First-principles data

Crystal & Space group & System & Functional & Result \\
\hline
KPb4Se5 & I4/m & start: r²SCAN & G0W0@r2SCAN & G0W0 electron lifetime at 2 eV 16.0 fs; λ$_{IMFP}$ of electrons at an energy of 2 eV (G0W0) 7.1 nm; G0W0 hole lifetime at 2 eV 1.7 fs; G0W0 hole inelastic mean free path at 2 eV 0.7 nm; λ$_{IMFP}$ of electrons at an energy of 5 eV (G0W0) 1.29 nm \\
Li$_{2}$CdSnSe$_{4}$ (lithium cadmium tin selenide) & Pmn2$_{1}$ & - & DFT (r2SCAN) & electron-phonon coupling strength calculated with r2SCAN at a hole concentration of 0.05 per atom 0.371; logarithmic average phonon frequency ω$_{log}$ at 0.05 holes per atom in r2SCAN 6.4 meV; r2SCAN superconducting transition temperature from anisotropic theory with 0.05 holes per atom 0.1 K; superconducting T$_{c}$ at 0.05 holes/atom (r2SCAN) 0.1 K \\
BaTi4O9 & Pmmn & - & DFT (r2SCAN) & κ$_{L}$ along the highest-κ direction at room temperature (r2SCAN, BTE) 3.53 W/m·K \\
trigonal barium disilicide & - & (10-11) facet & DFT (r2SCAN) & vacuum work function 3.03 eV \\
Lu$_{2}$CoGe$_{6}$ (lutetium cobalt germanide) & C2/m & - & DFT (r2SCAN) & net spin moment 0.00 Bohr magnetons per atom \\
MnVO$_{4}$ (manganese vanadium oxide) & Cmcm & - & r2SCAN+U & E$_{f}$ -2.18 eV/atom \\
Rb$_{5}$AgI$_{4}$ (rubidium silver iodide) & I4/mmm & - & phonons at Γ and the response to a field (r2SCAN+rVV10) & relative permittivity ε$_{r}$ (static, AMSET input) 5.1; effective PO phonon energy ħω_PO 12 meV \\
Cu3NbTe2Se2 & Cmm2 & - & Boltzmann equation in r2SCAN & wave-like tunneling fraction of the lattice thermal conductivity at room temperature from the Boltzmann transport equation with r2SCAN 0.91 %; anisotropy factor κ$_{lat}$(max)/κ$_{lat}$(min) at room temperature from the BTE with the r2SCAN meta-GGA 1.08; lowest directional κ$_{L}$ at room temperature (r2SCAN, phonon BTE) 4.59 W/m·K; mode-averaged phonon linewidth normalized by frequency at room temperature with the r2SCAN meta-GGA 1.4 %; mean phonon thermal conductivity at room temperature calculated with the r2SCAN functional 4.83 W/m·K \\